First-principles data

crystal & space group & case & theory & density of states within about 0.4 eV of the Fermi level [states/eV per atom] \\
\hline
SnSi3 & Pm & neutral Si vacancy (site 2 of 9), 24-atom cell & r2SCAN & 0.178 \\